Compound, System, Theory, Remark, Result
AlN constrained to the flat-layered hexagonal structure and containing 6.25% Be on a cation basis plus compensating V_N on 2.08% of the N sublattice, "zero pressure, one Al45Be3N47 SQS", r2SCAN+rVV10, -, mean Bader charge on Al atoms 2.52 e; mean Bader charge on Be atoms 1.74 e; mean Bader charge on N atoms -2.53 e
"wz-AlN:Zn,Hf with 16.7% Zn and 16.7% Hf as percentages of all cation sites", "(0001) film, in-plane biaxial strain +1%, a single quasi-random Al32Zn8Hf8N48 configuration", r2SCAN+rVV10, -, mean Bader charge on Al atoms 2.49 e; mean Bader charge on Zn atoms 1.09 e; mean Bader charge on Hf atoms 2.34 e; mean Bader charge on N atoms -2.23 e
wurtzite Al0.67Sc0.33N alloyed with B at 16.7% of the cation sites, "(0001) film, in-plane biaxial strain -1%, a single quasi-random Al24Sc16B8N48 configuration", r2SCAN+rVV10, -, mean Bader charge on Al atoms 2.49 e; mean Bader charge on Sc atoms 1.88 e; mean Bader charge on B atoms 2.24 e; mean Bader charge on N atoms -2.25 e
ZB Al0.83Sc0.17N containing 4.17% indium (cation basis), "zero pressure, one Al38Sc8In2N48 SQS", r2SCAN+rVV10, -, mean Bader charge on Al atoms 2.49 e; mean Bader charge on Sc atoms 1.87 e; mean Bader charge on In atoms 1.49 e; mean Bader charge on N atoms -2.34 e
ZB AlN containing 33.3% zinc and 16.7% tantalum (cation basis), "zero pressure, one Al24Zn16Ta8N48 SQS", r2SCAN+rVV10, -, mean Bader charge on Al atoms 2.49 e; mean Bader charge on Ta atoms 2.45 e; mean Bader charge on Zn atoms 1.09 e; mean Bader charge on N atoms -2.02 e
"aluminum and germanium co-doped monoclinic ZrO2 (P21/c) on 6.25% and 3.12% of cation sites respectively, with 1.56% of O sites vacant for charge compensation", "zero pressure, one Zr29Al2GeO63 SQS", r2SCAN+rVV10, -, mean Bader charge on Al atoms 2.59 e; mean Bader charge on Zr atoms 2.68 e; mean Bader charge on Ge atoms 2.54 e; mean Bader charge on O atoms -1.36 e
ZB Al0.75Sc0.25N containing 12.5% lanthanum (cation basis), "zero pressure, one Al30Sc12La6N48 SQS", r2SCAN+rVV10, -, mean Bader charge on Al atoms 2.48 e; mean Bader charge on Sc atoms 1.86 e; mean Bader charge on La atoms 1.78 e; mean Bader charge on N atoms -2.23 e
"wz-AlN:Be,Sn with 16.7% Be and 16.7% Sn as percentages of all cation sites", "zero pressure, one Al32Be8Sn8N48 SQS", r2SCAN+rVV10, -, mean Bader charge on Al atoms 2.49 e; mean Bader charge on Be atoms 1.73 e; mean Bader charge on Sn atoms 2.03 e; mean Bader charge on N atoms -2.29 e
random zinc-blende Al0.5In0.5As alloy, -, r2SCAN, -, mean Bader charge of Al 2.09 e; mean Bader charge of In 0.85 e; mean Bader charge of As -1.47 e
wurtzite AlN with Zn on 8.33% of the cation sites and Si on 8.33% of the cation sites, "(0001) film at -3% biaxial strain, one quasi-random Al40Zn4Si4N48 cell", r2SCAN+rVV10, -, mean Bader charge on Al atoms 2.50 e; mean Bader charge on Zn atoms 1.10 e; mean Bader charge on Si atoms 3.17 e; mean Bader charge on N atoms -2.44 e
cubic rocksalt (B1) Al0.83Sc0.17N with 8.33% lutetium substitution on the cation sublattice, "zero pressure, one Al36Sc8Lu4N48 SQS", r2SCAN+rVV10, -, mean Bader charge on Al atoms 2.53 e; mean Bader charge on Sc atoms 1.89 e; mean Bader charge on Lu atoms 1.94 e; mean Bader charge on N atoms -2.37 e
antipolar orthorhombic (Pbca) HfO2 with Al on 12.5% of the cation sites and compensating vacancies on 3.12% of the O sites, "stress-free, one quasi-random Hf28Al4O62 cell", r2SCAN+rVV10, -, mean Bader charge on Al atoms 2.59 e; mean Bader charge on Hf atoms 2.72 e; mean Bader charge on O atoms -1.40 e
"AlN (wurtzite), O content 6.25% of anion sites, compensating cation vacancies 2.08% of cation sites", "film orientation: (0001), biaxial strain: -2%, cell: Al47N45O3", r2SCAN+rVV10, -, mean Bader charge on Al atoms 2.51 e; mean Bader charge on N atoms -2.50 e; mean Bader charge on O atoms -1.75 e
layered hexagonal (held flat) Al0.67Sc0.33N with Mg on 8.33% of the cation sites and Ti on 8.33% of the cation sites, "stress-free, one quasi-random Al24Sc16Ti4Mg4N48 cell", r2SCAN+rVV10, -, mean Bader charge on Al atoms 2.51 e; mean Bader charge on Sc atoms 1.88 e; mean Bader charge on Ti atoms 2.06 e; mean Bader charge on Mg atoms 1.70 e; mean Bader charge on N atoms -2.19 e
tetragonal (P42/nmc) HfO2 with Al on 6.25% of the cation sites and compensating vacancies on 1.56% of the O sites, "clamped to the polar phase's (111) plane at +1% biaxial strain, in its own lowest orientation, one quasi-random Hf30Al2O63 cell", r2SCAN+rVV10, "the tetragonal cell is distorted, and is tetragonal only on average", mean Bader charge on Al atoms 2.58 e; mean Bader charge on Hf atoms 2.73 e; mean Bader charge on O atoms -1.38 e
antipolar Pbca Hf0.5Zr0.5O2 co-doped with 6.25% Al and 6.25% Ga on the cation sublattice and charge-compensated by 3.12% vacancies on the O sublattice, "zero pressure, one Hf14Zr14Al2Ga2O62 SQS", r2SCAN+rVV10, -, mean Bader charge on Al atoms 2.60 e; mean Bader charge on Hf atoms 2.72 e; mean Bader charge on Zr atoms 2.68 e; mean Bader charge on Ga atoms 1.97 e; mean Bader charge on O atoms -1.37 e
"indium-doped AlN, hexagonal BN-like polymorph with planarity enforced, 33.3% cation-site doping", "epitaxially strained to the (0001) plane of the wurtzite phase at -2% biaxial strain, single Al32In16N48 SQS", r2SCAN+rVV10, -, mean Bader charge on Al atoms 2.50 e; mean Bader charge on In atoms 1.59 e; mean Bader charge on N atoms -2.19 e
ZB AlN containing 45.8% scandium (cation basis), "zero pressure, one Al26Sc22N48 SQS", r2SCAN+rVV10, -, mean Bader charge on Al atoms 2.48 e; mean Bader charge on Sc atoms 1.86 e; mean Bader charge on N atoms -2.20 e
ZB AlN containing 33.3% calcium and 16.7% tantalum (cation basis), "zero pressure, one Al24Ca16Ta8N48 SQS", r2SCAN+rVV10, -, mean Bader charge on Al atoms 2.47 e; mean Bader charge on Ta atoms 2.42 e; mean Bader charge on Ca atoms 1.44 e; mean Bader charge on N atoms -2.12 e
wurtzite Al0.67Sc0.33N alloyed with Ga at 16.7% of the cation sites, "zero pressure, one Al24Sc16Ga8N48 SQS", r2SCAN+rVV10, -, mean Bader charge on Al atoms 2.49 e; mean Bader charge on Sc atoms 1.88 e; mean Bader charge on Ga atoms 1.64 e; mean Bader charge on N atoms -2.15 e
wurtzite AlN alloyed with Y at 41.7% of the cation sites, "zero pressure, one Al28Y20N48 SQS", r2SCAN+rVV10, -, mean Bader charge on Al atoms 2.48 e; mean Bader charge on Y atoms 1.96 e; mean Bader charge on N atoms -2.26 e
halite-structured Al0.67Sc0.33N with a cation-site Ca occupancy of 4.17% and an anion-site O occupancy of 4.17%, "zero pressure, one Al30Sc16Ca2N46O2 SQS", r2SCAN+rVV10, -, mean Bader charge on Al atoms 2.52 e; mean Bader charge on Sc atoms 1.90 e; mean Bader charge on Ca atoms 1.39 e; mean Bader charge on N atoms -2.29 e; mean Bader charge on O atoms -1.63 e
"aluminum-doped Ga0.75Sc0.25N, hexagonal BN-like polymorph with planarity enforced, 50% cation-site doping", "zero pressure, one Al24Sc12Ga12N48 SQS", r2SCAN+rVV10, -, mean Bader charge on Al atoms 2.51 e; mean Bader charge on Ga atoms 1.68 e; mean Bader charge on Sc atoms 1.89 e; mean Bader charge on N atoms -2.15 e
"aluminum- and scandium-doped HfO2 in the nonpolar Pbcn o-phase (6.25% and 6.25% of cation sites, respectively) with a compensating oxygen deficiency of 3.12% of the O sites", "zero pressure, one Hf28Al2Sc2O62 SQS", r2SCAN+rVV10, -, mean Bader charge on Al atoms 2.58 e; mean Bader charge on Hf atoms 2.73 e; mean Bader charge on Sc atoms 2.12 e; mean Bader charge on O atoms -1.38 e
polar o-ZrO2 with 6.25% of the cations replaced by Al and 1.56% of the O sites left vacant as compensation, "epitaxially strained to the (001) plane of the polar phase at -1% biaxial strain, in its own lowest-energy orientation, single Zr30Al2O63 SQS", r2SCAN+rVV10, -, mean Bader charge on Al atoms 2.60 e; mean Bader charge on Zr atoms 2.69 e; mean Bader charge on O atoms -1.36 e
cubic rocksalt (B1) AlN with 6.25% boron substitution on the cation sublattice, "zero pressure, one Al45B3N48 SQS", r2SCAN+rVV10, -, mean Bader charge on Al atoms 2.54 e; mean Bader charge on B atoms 2.26 e; mean Bader charge on N atoms -2.53 e
halite-structured AlN with a cation-site Zn occupancy of 6.25% and compensating nitrogen vacancies making up 2.08% of the N sublattice, "zero pressure, one Al45Zn3N47 SQS", r2SCAN+rVV10, -, mean Bader charge on Al atoms 2.54 e; mean Bader charge on Zn atoms 1.14 e; mean Bader charge on N atoms -2.50 e
cubic rocksalt (B1) AlN with 50% chromium substitution on the cation sublattice, "zero pressure, one Al24Cr24N48 SQS", r2SCAN+rVV10, an electronic state is unsure, mean Bader charge on Al atoms 2.54 e; mean Bader charge on Cr atoms 1.63 e; mean Bader charge on N atoms -2.08 e
zinc blende AlN with Ga on 8.33% of the cation sites, "stress-free, one quasi-random Al44Ga4N48 cell", r2SCAN+rVV10, -, mean Bader charge on Al atoms 2.49 e; mean Bader charge on Ga atoms 1.63 e; mean Bader charge on N atoms -2.42 e
wurtzite AlN with Cr on 4.17% of the cation sites, "stress-free, one quasi-random Al46Cr2N48 cell", r2SCAN+rVV10, -, mean Bader charge on Al atoms 2.50 e; mean Bader charge on Cr atoms 1.59 e; mean Bader charge on N atoms -2.46 e
wurtzite AlN with Ca on 12.5% of the cation sites and Ti on 12.5% of the cation sites, "stress-free, one quasi-random Al36Ca6Ti6N48 cell", r2SCAN+rVV10, -, mean Bader charge on Al atoms 2.49 e; mean Bader charge on Ti atoms 2.03 e; mean Bader charge on Ca atoms 1.43 e; mean Bader charge on N atoms -2.30 e
"wz-AlN:Zn,Mo with 25% Zn and 8.33% Mo as percentages of all cation sites", "zero pressure, one Al32Zn12Mo4N48 SQS", r2SCAN+rVV10, -, mean Bader charge on Al atoms 2.50 e; mean Bader charge on Mo atoms 2.24 e; mean Bader charge on Zn atoms 1.11 e; mean Bader charge on N atoms -2.13 e